| compound | case | functional | remark | result |
|---|---|---|---|---|
| splitting of adsorbed SiHN(C(CH3)(NCH3))(CH3) into surface-bound SiH and N,N'-dimethylacetamidinate fragments on the (10-15) face of ruthenium | Me-amd: N,N'-dimethylacetamidinate | r2SCAN+rVV10//rev-vdW-DF2 | not checked against measurements | reaction energy (each species adsorbed separately) -0.73 eV |
| RuF5* + Al* → RuF4* + AlF* on Al-terminated RuAl(100) | - | r2SCAN+rVV10//rev-vdW-DF2 | this method puts whole depositions too far uphill | reaction energy (each species adsorbed separately) -1.92 eV |
| reaction Mo((CH3)3CN)2(N(CH3)2)2* + O* → Mo(CH3C(CH2)(CH3)N)((CH3)3CN)(N(CH3)2)2* + OH* on Mo(110) | - | RPBE//rev-vdW-DF2 | this method puts whole depositions too far uphill | reaction energy (each species adsorbed separately) 1.07 eV |
| cyclo[CH(O)CHCHCHCHCH]* + * → cyclo[CCHCH(O)CHCHCH]* + H* over Rh(211) | - | r2SCAN+rVV10//rev-vdW-DF2 | not checked against measurements; the slab's lower magnetic state isn't used | reaction energy (each species adsorbed separately) 0.17 eV |
| dissociation AlCl* → Al* + Cl* on Al/Ni-terminated NiAl(110) | - | r2SCAN+rVV10//rev-vdW-DF2 | this method puts whole depositions too far uphill | reaction energy (each species adsorbed separately) 1.20 eV |
| the reaction CCH2CH2CCCHCHC* → CCH2CH2C* + CCHCHC* on Ir(111) precovered with 5.8 O per nm² | 1.03 nm² cell | r2SCAN+rVV10//rev-vdW-DF2 | not checked against measurements; the layer rearranges into a higher form than its reference, and a lower one may exist | reaction energy (each species adsorbed separately) -0.27 eV |
| amorphous HfO2 with 6.7 OH per nm² | reaction Hf(NMe2)4 → HfC8H24N4(H)* (in which the surface's O-H bond parts, with what it took from the surface in brackets; Hf(NMe2)4 = tetrakis(dimethylamido)hafnium) at a full inhibitor layer of (diethylamino)trimethylsilane (bound by SiMe3(NEt2) + H* → SiC3H9* + C4H11N; 2.5 per nm²), less one molecule per cell,, 1.19 nm² cell | HSE06-D3(BJ)//r2SCAN+rVV10 | not checked against measurements; a product has no bond to the surface, and might desorb; one patch of a glass that a learned potential made | reaction energy (from the separated reactants to the adsorbed products) -0.95 eV |
| amorphous SiO2 with 4.1 OH per nm² | reaction O-[C5H13O2Si]* + Mo(NtBu)2(NMe2)2 → O-Mo(NtBu)2(NMe2)* + [C5H13O2Si]NMe2 (Mo(NtBu)2(NMe2)2 = bis(tert-butylimido)bis(dimethylamido)molybdenum) at a full inhibitor layer of trimethoxy(propyl)silane (bound by Si(nPr)(OMe)3 + H* → SiC5H13O2* + CH4O; 2.8 per nm²), less one molecule per cell,, 1.45 nm² cell | rev-vdW-DF2//r2SCAN+rVV10 | not checked against measurements; one patch of a glass that a learned potential made; the separated products may be too high; the slab has a lower form | reaction energy (from the separated reactants to the separated products) 0.71 eV |
| SiBr3N(CH3)2* → N(CH3)2* + SiBr3* on TiSi(210) (Si-term., b < c < a) | - | r2SCAN+rVV10//rev-vdW-DF2 | not checked against measurements | reaction energy (each species adsorbed separately) -1.04 eV |
| fluorinated (0001)-oriented alpha-phase Al2O3, fluorine areal density 15.3×10¹⁴ cm⁻² | ligand transfer F* + Hacac → acac* + HF, which hands acac to a top Al atom (originally bonded to 3 O and 3 F), lateral cell area of 1.37 nm² | ωB97M-V//r2SCAN+rVV10 | not checked against measurements; a surface atom is also pulled from its site; the product has a lower form | reaction energy (from the separated reactants to the separated products) 2.36 eV; desorption energy of the gaseous product 0.91 eV |
| reaction CH3CH(CH2)NCHCNCCH2* → CH3CH(CH2)NCHCNC* + CH2* on Ni-terminated δ-Ni2Si(100) (axes b < a < c) | - | RPBE//rev-vdW-DF2 | not checked against measurements | reaction energy (each species adsorbed separately) 0.41 eV |
| Si0.5Ge0.5(100)-(2×1), with one Cl on each dimer atom | etch step (*Si)SiCl3 + *Ge-Cl → *Si-*Ge + SiCl4(g), where the two that stay were already bonded before the step (SiCl4 leaving, with a neighbour's Cl; once the site has reacted with 2 HCl), lateral cell area of 1.22 nm² | rev-vdW-DF2//r2SCAN+rVV10 | not checked against measurements; includes the strain of a crowded layer; one random arrangement of the alloy | reaction energy (to the adsorbed products, before desorption) 0.15 eV |
| SiCH3(ads) + H(ads) → CH4(ads) + Si(ads) on Si-terminated Mo3Si(110) | - | r2SCAN+rVV10//rev-vdW-DF2 | not checked against measurements | reaction energy (each species adsorbed separately) -0.01 eV |
| reaction Ti(cyclo[CCHCHCHCH])* → Ti* + cyclo[CCHCHCHCH]* on Si-terminated C54-TiSi2(111) | - | rev-vdW-DF2 | this method puts whole depositions too far uphill; the surface itself rearranges | reaction energy (each species adsorbed separately) 1.42 eV |
| the reaction Rh(acac)3* → Rh(acac)2* + acac* on Si-terminated MnP-type RhSi(011) (axes b < a < c) | acac: acetylacetonate | RPBE//rev-vdW-DF2 | this method puts whole depositions too far uphill | reaction energy (each species adsorbed separately) -2.66 eV |
| reaction (Cp)* → cyclo[CCHCHCHCH]* + H* on Si-terminated CoSi2(111) precovered with 16.1 Si per nm² | simulation cell of 1.12 nm² in the surface plane | optB88-vdW//rev-vdW-DF2 | not checked against measurements | reaction energy (each species adsorbed separately) 0.29 eV |